First-principles data

- SrMgPd2(11-20) slab (No. 166), 4.5 Å film: vdW-DF-C09 surface energy per unit area 1.2 J m⁻²
- Mg2AgAlS4(1 0 0) slab (No. 121), 5.7 Å film: DFT (r2SCAN) surface energy per unit area 0.9 J m⁻²
- BaSn2Ge2(1 0 0) slab (No. 139), 7.4 Å film: PET-OMat-S (machine-learned potential) surface energy per unit area 0.3 J m⁻²
- Cu2Sb3(10-11) slab (No. 167), 11.2 Å film: DFT (r2SCAN) (remark: doubtful: it includes the strain energy of another functional's geometry) surface energy per unit area 0.5 J m⁻²
- Ta2WN3(11-20) slab (No. 187), 4.4 Å film: DFT (r2SCAN) surface energy per unit area 3.0 J m⁻²
- Nb2Ti3C5 (C2/m), (100) surface, 4.4 Å film: DFT (r2SCAN) surface energy per unit area 4.1 J m⁻²
- ZrInSn(0 0 1) slab (No. 63), 8.3 Å film: MACE-MPA-0 (machine-learned potential) surface energy per unit area 1.0 J m⁻²
- Ta7Ir6 (R-3m), (10-11) surface, 8.9 Å film: HSE03 (remark: doubtful: it includes the strain energy of another functional's geometry) surface energy per unit area 3.0 J m⁻²
- quaternary Heusler MnRhCoSn(1 1 0) slab, 4.3 Å film: hybrid DFT (HSE06) (remark: doubtful: it includes the strain energy of another functional's geometry) surface energy per unit area 1.6 J m⁻²
- Rh2Pt3 (I4/mmm), (101) surface, 8.1 Å film: hybrid DFT (HSE06) (remark: doubtful: it includes the strain energy of another functional's geometry) surface energy per unit area 2.2 J m⁻²
- SrSiAs2O8(1 0 0) slab (No. 12), 3.9 Å film: DFT-PBEsol surface energy per unit area 1.7 J m⁻²
- TiTaAlN(11-20) slab (No. 187), 7.5 Å film: GAM (remark: doubtful: it includes the strain energy of another functional's geometry) surface energy per unit area 2.7 J m⁻²
- MnRhCoGa(1 1 0) slab (No. 216), 6.2 Å film: DFT (r2SCAN) (remark: doubtful) surface energy per unit area 1.9 J m⁻²
- B2 CaHg(1 1 0) slab, 15.8 Å film: DFT (r2SCAN) surface energy per unit area 0.6 J m⁻²
- B3PAsSb(0 1 0) slab (No. 8), 5.1 Å film: MACE-MPA-0 (machine-learned potential) surface energy per unit area 0.8 J m⁻²
- BaAgBi(11-20) slab (No. 187), 4.9 Å film: hybrid DFT (HSE06) (remark: doubtful: it includes the strain energy of another functional's geometry) surface energy per unit area 0.6 J m⁻²
- Mg2CuAs2O8(0 0 1) slab (No. 2), 12.4 Å film: SevenNet-l3i5 (machine-learned potential) surface energy per unit area 0.4 J m⁻²
- ThSb(1 1 0) slab (No. 221), 10.8 Å film: PET-MAD-S 1.6 (machine-learned potential) surface energy per unit area 0.8 J m⁻²
- CrRhAs (P-62m), (10-10) surface, 16.6 Å film: AM05 (remark: not the ground state; doubtful: it includes the strain energy of another functional's geometry) surface energy per unit area 1.6 J m⁻²
- TaMo10(1 1 0) slab (No. 12), 4.1 Å film: EAM (force field) surface energy per unit area 2.6 J m⁻²
- AlNbO4(1 0 0) slab (No. 109), 9.7 Å film: DFT (r2SCAN) surface energy per unit area 1.1 J m⁻²
- AgZnGa(11-20) slab (No. 156), 8.8 Å film: OFR2 (remark: doubtful: it includes the strain energy of another functional's geometry) surface energy per unit area 0.8 J m⁻²
- GaTaO4(0 0 1) slab (No. 12), 19.1 Å film: r2SCAN+rVV10 (remark: doubtful: it includes the strain energy of another functional's geometry) surface energy per unit area 0.7 J m⁻²
- CaIrO3 (R-3), (0001) surface, 19.4 Å film: DFT (r2SCAN) surface energy per unit area 0.7 J m⁻²